| Compound | Symmetry | Theory | Logarithmic volume derivative of the magnetic moment | Incompressibility K [GPa] |
|---|---|---|---|---|
| Sr3LaV4O12 | I4/m, #87 | r2SCAN+U | 0.61 | 186 |
| NaMn3V4O12 | C2/m, #12 | r2SCAN+U | 0.31 | 215 |
| La2CoNi3Si4 | P-4m2, #115 | r2SCAN | 0.16 | 121 |
| Ti3ZnGa2 | P4/mmm, #123 | r2SCAN | 0.94 | 121 |
| Y13Co2 | P-1, #2 | r2SCAN | 0.53 | 38.8 |
| MnPd6Te | P4/mmm, #123 | r2SCAN | 0.30 | 154 |
| Ba8AgO2 | C2/c | r2SCAN+rVV10 | -0.50 | 10.0 |
| Hf2TiGa | P4/mmm, #123 | r2SCAN | 11.8 | 108 |